* PbInSeBr (R3m): r2SCAN with spin-orbit coupling Rashba coefficient of the valence edge in r2SCAN 0.92 eV Å, valley splitting of the valence edge in r2SCAN 0.000 meV
* Ag3TeCl (#146): r2SCAN with spin-orbit coupling Rashba coefficient of the valence edge in r2SCAN 0.27 eV Å, valley splitting of the valence edge in r2SCAN 0.000 meV
* In5As3S3 (Pmm2): r2SCAN with spin-orbit coupling Rashba coefficient of the valence edge in r2SCAN 0.22 eV Å, valley splitting of the valence edge in r2SCAN 0.000 meV